Simulation summary

Crystal & Case & Method & Remark & Quadrupole coupling C_Q of ¹¹⁵In [MHz] \\
\hline
amorphous In-Ga-Zn oxide (In:Ga:Zn = 3:1:1) & In atom (bonded to 6 O; to 5 O without the defect; 2.63 Å from the defect) at interstitial H (charge -1; as a hydroxyl; nearest metals In at 2.6 Å, Zn at 2.8 Å, In at 2.8 Å, In at 2.9 Å and In at 3.0 Å) & LAK on r2SCAN geometries & such values missed their lab check, which had only other elements; a learned potential made the glass; it may ionize in a larger cell; metals trap two of the electrons, and in HSE06 such forms are almost never as stable as charge +1; includes a lasting rearrangement of the glass & -247 \\
amorphous-phase In2O3 & In atom (bonded to 6 O; 2.68 Å from the defect) at interstitial H (charge +1; as a hydroxyl; nearest metals In at 2.7 Å, In at 2.7 Å, In at 2.7 Å, In at 3.2 Å and In at 3.8 Å) & HSE06 on r2SCAN geometries & such values missed their lab check, which had only other elements; a learned potential made the glass; the structure isn't a minimum in HSE06 & 256 \\
amorphous In-Zn oxide (In:Zn = 5:1) & In atom (bonded to 5 O at 2.07 to 2.28 Å) (the higher in coupling of 2 such), defect-free, quenched sample 6 & LAK on r2SCAN geometries & such values missed their lab check, which had only other elements; a learned potential made the glass & -124 \\
amorphous In-Ga-Zn oxide (In:Ga:Zn = 4:1:1) & In atom (bonded to 6 O; 3.92 Å from the defect) at an O vacancy holding one H (charge +1; as H on metal; the missing O was bonded to 2 In, 1 Ga and 1 Zn; nearest metals Ga at 1.9 Å, In at 2.3 Å, Zn at 2.5 Å, In at 2.7 Å and In at 3.9 Å) & LAK on r2SCAN geometries & such values missed their lab check, which had only other elements; a learned potential made the glass & -83 \\
amorphous mixed oxide of indium, gallium and zinc in the atomic proportions 3:2:1 & In atom (bonded to 6 O at 2.10 to 2.34 Å), quenched structure 8, no defects & LAK on r2SCAN geometries & such values missed their lab check, which had only other elements; a learned potential made the glass & 178 \\
amorphous ternary oxide containing indium and gallium in a mole ratio of 2 to 1 & In atom (bonded to 5 O; 3.45 Å from the defect) at interstitial H (charge -1; as H on metal; nearest metals In at 1.8 Å, In at 2.0 Å, In at 2.1 Å, Ga at 3.2 Å and In at 3.5 Å) & LAK on r2SCAN geometries & such values missed their lab check, which had only other elements; a learned potential made the glass; usually not the lowest form at this charge & -349 \\
amorphous ternary oxide containing indium and zinc in a mole ratio of 2 to 1 & In atom (bonded to 6 O at 2.16 to 2.33 Å), quenched structure 8, no defects & LAK on r2SCAN geometries & such values missed their lab check, which had only other elements; a learned potential made the glass & 189 \\
amorphous ternary oxide containing indium and gallium in a mole ratio of 1 to 1 & In atom (bonded to 6 O; 3.99 Å from the defect) at interstitial H (charge -1; as H on metal; nearest metals Ga at 1.7 Å, In at 1.9 Å, Ga at 2.9 Å, Ga at 3.0 Å and In at 3.5 Å) & LAK on r2SCAN geometries & such values missed their lab check, which had only other elements; a learned potential made the glass; usually not the lowest form at this charge & -130 \\
amorphous ternary oxide containing indium and gallium in a mole ratio of 1 to 2 & In atom (bonded to 6 O; to 7 O without the defect; 2.28 Å from the defect) at an O vacancy (charge +2; the missing O was bonded to 3 In and 1 Ga; nearest metals Ga at 2.3 Å, In at 2.3 Å, In at 2.4 Å, In at 2.7 Å and Ga at 2.9 Å) & LAK on r2SCAN geometries & such values missed their lab check, which had only other elements; a learned potential made the glass & 111 \\
amorphous mixed oxide of indium, gallium and zinc in the atomic proportions 5:1:6 & In atom (bonded to 5 O; 3.20 Å from the defect) at interstitial H (charge -1; as a hydroxyl; nearest metals Zn at 2.3 Å, Zn at 2.4 Å, Zn at 2.5 Å, In at 2.5 Å and Zn at 2.8 Å) & LAK on r2SCAN geometries & such values missed their lab check, which had only other elements; a learned potential made the glass; it may ionize in a larger cell; metals trap two of the electrons, and in HSE06 such forms are almost never as stable as charge +1 & 204 \\
amorphous In-Ga-Zn oxide (In:Ga:Zn = 2:3:1) & In atom (bonded to 5 O; 3.14 Å from the defect) at an O vacancy (charge 0; the missing O was bonded to 1 In and 2 Ga; nearest metals Ga at 1.6 Å, In at 1.7 Å, Ga at 2.2 Å, Zn at 2.9 Å and In at 3.1 Å) & LAK on r2SCAN geometries & such values missed their lab check, which had only other elements; a learned potential made the glass & 137 \\
amorphous In-Ga-Zn oxide (In:Ga:Zn = 10:1:1) & In atom (bonded to 6 O; 3.38 Å from the defect) at an O vacancy holding one H (charge -1; as H on metal; the missing O was bonded to 4 In; nearest metals In at 2.0 Å, In at 2.4 Å, Zn at 2.6 Å, In at 2.8 Å and In at 2.8 Å) & LAK on r2SCAN geometries & such values missed their lab check, which had only other elements; a learned potential made the glass; it may ionize in a larger cell; metals trap two of the electrons, and in HSE06 such forms are almost never as stable as charge +1; includes a lasting rearrangement of the glass & -251 \\